We ran r2SCAN+rVV10 on the (123) surface of CoMn2Br6 [Pnnm] and found that its specific surface energy is 0.3 J m-2.

We ran PBEsol on the (121) surface of MnFe2B [Pnma] and found that its specific surface energy is 3.3 J m-2.

When the (100) surface of Cs2RbScF6 [Fm-3m] is calculated with r2SCAN, the specific surface energy is 0.3 J m-2.

When the (101) facet of molybdenum nitride (Mo3N20) [#141] is calculated with r2SCAN, the specific surface energy is 0.2 J m-2.

When the (001) surface of Mg4Ni2GeO8 [I4/mmm] is calculated with r2SCAN, the specific surface energy is 1.1 J m-2.

We ran r2SCAN on the (111) dimolybdenum nitride surface [#227] and found that its specific surface energy is 2.3 J m-2.

We ran r2SCAN on the (011) facet of strontium cobalt nickel phosphide (Sr3Co2Ni4P6) [#71] and found that its specific surface energy is 0.8 J m-2.

When the (0001) BiGeTe3 surface [#163] is calculated with r2SCAN+rVV10, the specific surface energy is 0.1 J m-2.

When the (0001) facet of cesium nickel arsenide (CsNi4As7) [#148] (without spin polarization) is calculated with r2SCAN, the specific surface energy is 0.0 J m-2.

We ran r2SCAN+rVV10 on the (010) Cs10Rb2TiPb5Sn3S4 surface [#11] and found that its specific surface energy is 0.3 J m-2.

We ran r2SCAN on the (411) facet of palladium silicide (Pd8Si) [#139] and found that its specific surface energy is 1.5 J m-2.

We ran r2SCAN on the (11-1) Si2B11P surface [#8] (remark: may be polar) and found that its specific surface energy is 2.6 J m-2.

When the (0001) facet of cesium potassium barium antimonide (Cs3K7BaSb4) [#160] is calculated with r2SCAN (remark: may be polar), the specific surface energy is 0.3 J m-2.

We ran r2SCAN+rVV10 on the (310) tellurium disulfide surface [#5] (remark: may be polar) and found that its specific surface energy is 0.3 J m-2.

When the (110) Mn3PtN antiperovskite surface is calculated with r2SCAN, the specific surface energy is 1.7 J m-2.

When the (02-21) facet of V-Tc-Mn-Ru compound V3Tc3MnRu [#160] is calculated with r2SCAN+rVV10, the specific surface energy is 3.5 J m-2.

When the (211) facet of Cs-Hg-Sn compound Cs2Hg3Sn2 [#199] is calculated with r2SCAN (remark: may be polar), the specific surface energy is 0.3 J m-2.

We ran PBEsol on the (221) facet of Mo-Fe compound Mo3Fe [#223] and found that its specific surface energy is 3.3 J m-2.

We ran r2SCAN+rVV10 on the (012) K3BSe3 surface [#11] and found that its specific surface energy is 0.3 J m-2.

When the (0001) Lu2SiBr2 surface [#164] is calculated with r2SCAN+D4, the specific surface energy is 0.1 J m-2.

We ran PBEsol on the (20-23) surface of ZrN [P63/mmc] (remark: perhaps lowered by a distortion) and found that its specific surface energy is 2.0 J m-2.

When the (301) surface of AgGaS2 [I4/mcm] is calculated with r2SCAN (remark: perhaps lowered by a distortion), the specific surface energy is 0.2 J m-2.

We ran r2SCAN on the (3-1-21) KClF6 surface [#148] and found that its specific surface energy is 0.2 J m-2.

We ran r2SCAN on the (0001) facet of strontium ruthenium tungsten oxide (Sr4Ru2WO12) [#148] and found that its specific surface energy is 0.7 J m-2.

When the (210) facet of cobalt nickel aluminum silicide (Co3NiAlSi3) [#1] (without spin polarization) is calculated with r2SCAN, the specific surface energy is 2.1 J m-2.

When the (100) surface of MgAl6As4Te4 [F-43m] is calculated with r2SCAN (remark: may be polar), the specific surface energy is 0.7 J m-2.

When the (110) ZnGe(NH3)2(S4)S2 surface [#24] is calculated with r2SCAN, the specific surface energy is 0.1 J m-2.

When the (0001) surface of PtGaAl [R-3m] is calculated with r2SCAN, the specific surface energy is 1.1 J m-2.

When the (021) facet of Sc-Ni-Al compound ScNiAl2 [#63] (without spin polarization) is calculated with r2SCAN, the specific surface energy is 1.8 J m-2.

We ran r2SCAN on the (211) KBa3La4V8O24 surface [#123] and found that its specific surface energy is 1.3 J m-2.

We ran r2SCAN+rVV10 on the (101) Hg2TeI2 surface [#122] (remark: perhaps lowered by a distortion) and found that its specific surface energy is 0.1 J m-2.

We ran r2SCAN on the (01-12) facet of sodium fluoride (NaF3) [#166] and found that its specific surface energy is 0.2 J m-2.